How well do first-principles methods describe Ba2GdTaO6 (I4/m)?

Lattice constant c. Calculations give 8.625 Å with PBE+U. Measurements give 8.518 Å (tetragonal).

Lattice constant a. Calculations give 6.032 Å with PBE+U. Experiment gives 5.997 Å (tetragonal).